DFT results

Within rev-vdW-DF2, the reaction Ru(cymene)(chd)* → Ru(chd)* + cymene* on Ru(10-15) precovered with 5.9 O per nm² (1.69 nm² cell, chd: 1,3-cyclohexadiene, cymene: p-cymene) (remark: this method missed its lab check on clean surfaces' barriers; the barrier may be far too high, as the path may not begin at the reactant's lowest pose; the layer rearranges into a higher form than its reference, and a lower one may exist; the search may have missed a lower arrangement of the layer; the path may rise further; only an estimate, as no saddle converged) is found to have a transition-state energy relative to the gas-phase reactant of -2.53 eV.

the reaction CH3OH* → CH3O* + H* on Mo(321) precovered with 6.3 Br per nm² (1.11 nm² cell) was studied in optB88-vdW//rev-vdW-DF2 (remark: the same calculation in rev-vdW-DF2 missed its lab check on clean surfaces' barriers; any barrier to entering the layer is left out), where its transition-state energy relative to the gas-phase reactant equals -0.46 eV.